Simulation summary

## volume diffusion of gallium in rhodium
DFT (PBEsol) results
remark: the same calculation in r2SCAN missed its lab check
migration energy of the substitutional gallium–rhodium vacancy complex: 1.78 eV

## reaction cyclo[C(CHCH2)CHCHCHCH]* → cyclo[C(CCH2)CHCHCHCH]* + H* on Ni-terminated δ-Ni2Si(100) (axes b < a < c) precovered with 15.3 Si per nm², 1.05 nm² cell
r2SCAN+rVV10//rev-vdW-DF2 results
remark: the same calculation in rev-vdW-DF2 missed its lab check on clean surfaces' barriers; the surface itself rearranges; the barrier may be too high, as the path starts above the reactants' lowest state
reverse activation energy relative to the separately adsorbed products: 1.54 eV

## In$_{0.5}$Ga$_{0.5}$As(110) (clean surface), surface Ga atom (bonded to 3 As, and to Cl of the adsorbate; 0.4 Å below the adsorbate-free surface's top heavy atom) beside reacted SiH2Cl2 (split into ClH2Si (on As) and Cl (on Ga)), coverage 0.69 per nm²
r2SCAN+rVV10 results
remark: the alloy is an ordered stand-in; other products may be lower
shortest Ga–As bond: 2.43 Å
maximum bond distance r$_{max}$(Ga–As): 2.58 Å
Ga–Cl(ads) bond length: 2.20 Å

## regular arsenic-arsenic bond near the interface of Al$_2$O$_3$ with the arsenic-terminated (001) face of GaAs, 1.5 Å into the GaAs from interface 2, the lower As-terminated (001) face of GaAs against Al2O3, total charge 0, reaction: As-As + H2O → As-OH + H-As
r2SCAN meta-GGA results
remark: one path at one site in one model; may include a change elsewhere in the stack; not checked against measurements
ΔE = E$_{final}$ − E$_{initial}$: 1.14 eV

## Sn_Ga with added H near the a-HfO$_2$/a-InGaZnO$_4$ interface, 1.2 Å into the amorphous InGaZnO4 from interface 1
r2SCAN meta-GGA results
remark: one site in one model; one charge is only metastable; the glass itself may hold the carrier; includes a wider rearrangement of the stack; the same calculation in HSE06 missed its lab check
Fermi level above the amorphous InGaZnO$_4$ VBM at which charge states +1 and 0 have equal formation energy: 1.59 eV

## elementary step Al(C$_2$H$_5$)(CH$_3$)* → Al(C$_2$H$_5$)* + CH$_3$* on the Al-terminated D0₂₃-ZrAl$_3$(110) slab
optB88-vdW//rev-vdW-DF2 results
remark: the same calculation in rev-vdW-DF2 missed its lab check
transition-state energy relative to the adsorbed reactant: 0.01 eV

## product complex of the gas-phase protolysis RhCp(CO)2 + CH3CH2OH → Rh(CH3CH2O)(CO)2 + CpH, singlet
ωB97X-D3(BJ) results
S − S(separated reactants) at 298 K and 1 bar: -170.4 J/(mol K)
Hirshfeld charge of the first reactant fragment: 0.27 e

## Ni at the coincidence interface of Mo(110) with bcc Ta(110), one solute atom per 0.63 nm², matched at 9:8 surface cells, rotated by 19.5°, Ta strained by 1.1% and 1.1%
DFT (PBEsol) results
remark: not checked against measurements; an idealized interface, with no sites tried inside the Ta; an atom of the conductor has entered the other material
min E$_{seg}$ vs. substitutional solute in bulk Mo (E$_{seg}$ < 0: segregation favored): -1.21 eV

## γ-polytype InSe (R3m) where Cd occupies 6.25% of the In sites, dopant density 1.1 × 10²¹ cm⁻³, bulk layered crystal, periodic array of neutral dopants, site beside 3 Se and 1 In (in its layer's lower half, along z), at the undoped r2SCAN+rVV10 lattice, site symmetry 3m, no spin-orbit coupling
r2SCAN on r2SCAN+rVV10 geometries results
remark: not checked against measurements; another form is close in energy, and other methods may prefer it
total magnetic moment per dopant: 0.34 μ_B
site-projected magnetic moment of Cd: 0.02 μ_B
magnetic moment on the neighbours of Cd: 0.10 μ_B

## reaction MoH2(EtCp)2* → MoH2(EtCp)* + (EtCp)* on Mo(110) precovered with 9.1 H per nm², 1.75 nm² cell
rev-vdW-DF2 results
remark: this method missed its lab check on clean surfaces' barriers; only an estimate, as no saddle converged
transition-state energy relative to the gas-phase reactant: -3.87 eV
change in transition-state energy from the clean surface, with both energies relative to the gas: 0.54 eV

## β-Si$_3$N$_4$ in P6$_3$/m, hexagonal, hafnium-hafnium pair (HfSi–HfSi), charge 0
r2SCAN meta-GGA results
remark: such values missed their lab check
initial-state N 1s core-level shift ΔE$_B$ with respect to the perfect crystal for the atom at 1.1 Å from the defect centre: -0.78 eV
initial-state N 1s core-level shift ΔE$_B$ with respect to the perfect crystal for the atom at 2.2 Å from the defect centre: -0.55 eV
initial-state N 1s core-level shift ΔE$_B$ with respect to the perfect crystal for the atom at 2.5 Å from the defect centre: -0.76 eV
initial-state N 1s core-level shift ΔE$_B$ with respect to the perfect crystal for the atom at 2.7 Å from the defect centre: -0.56 eV
initial-state N 1s core-level shift ΔE$_B$ with respect to the perfect crystal for the atom at 2.9 Å from the defect centre: 0.50 eV
initial-state N 1s core-level shift ΔE$_B$ with respect to the perfect crystal for the atom at 3.1 Å from the defect centre: -0.32 eV

## amorphous phase of GeSe$_2$, reaction Ge-Se + H2O → Ge-OH + H-Se of one molecule with one Ge-Se bond, at one 2.34 Å bond picked for a low transition state, with the attacked Ge bonded to 4 Se, and the leaving Se to 2 Ge at an angle of 103° to the bond
transition-state theory on r2SCAN+rVV10 results
remark: not checked against measurements; a learned potential made the glass; may be several orders of magnitude too high; the highest of 2 saddles; rough, as the saddle's unstable mode wasn't resolved; no tunnelling or back reaction
log₁₀ of the elementary-step rate constant in s⁻¹ once the molecule has reached the bond, at 25 °C: 7.1
decadic logarithm of the rate in s⁻¹, normalised per bond, with the dissolved molecules in equilibrium with 1 bar of gas at 25 °C: -1.3

## amorphous InGaZnO_x (In/Ga/Zn molar ratio 3/2/1), O atom (bonded to 3 In and 1 Ga at 2.08 to 2.24 Å), defect-free, quenched sample 8
LAK on r2SCAN geometries results
remark: such values missed their lab check; a learned potential made the glass; the sign means little, as η is near 1
C_Q(¹⁷O): -2.23 MHz

## initially bare Ag(111), after adsorbing 6.9 Br per nm², 0.86 nm² cell
r2SCAN+rVV10 results
remark: a rebuilt layer, which a real surface needn't reach; from a provisional projection
baseline mean ICOHP per surviving Ag–Ag back bond, prior to modification, surface Ag that goes on to bond 2 added Br: -0.62 eV
back-bond strength as mean ICOHP after modification, intact Ag–Ag bonds of surface Ag bonded to 2 added Br: -0.59 eV

## S in place of one Mo atom 2.3 Å below the Mo/Si-terminated tetragonal MoSi2(110) surface, S relaxes off the site
r2SCAN+rVV10 on rescaled rev-vdW-DF2 geometries results
remark: the same calculation in rev-vdW-DF2 missed its lab check on pure metals
S-for-Mo substitutional energy with μ(S) = E(H$_2$S, gas) − E(H$_2$, gas) and μ(Mo) = E(solid Mo) per atom: 4.25 eV
segregation energy E$_{seg}$ with respect to the same type of site at a depth of 4.6 Å (negative if this site is favoured): -1.21 eV

## amorphous InGaZnO_x (In/Ga/Zn molar ratio 4/2/3), O vacancy holding one H (charge 0; as H on metal; the missing O was bonded to 3 In; nearest metals In at 2.0 Å, In at 2.0 Å, In at 2.3 Å, Zn at 2.8 Å and Zn at 3.0 Å)
HSE06 hybrid DFT results
remark: not checked against measurements; a learned potential made the glass; a separate and much higher structure than the next lower charge's; it may ionize in a larger cell
ΔE vs. the mean of the q+1 and q−1 charge states (state q never stable if ΔE > 0): 1.72 eV